First-principles data

Crystal, Theory, Distance to the nearest S atom (at its lowest site) [Å], Height above the clean surface's outermost atom (at its lowest site) [Å], Bader charge (at its lowest site) [e], Magnitude of its Hirshfeld spin moment (at its lowest site) [μB]
single Y adatom supported on a MoS₂ monolayer sheet, r²SCAN+rVV10, 2.43, 1.48, 1.69, 0.20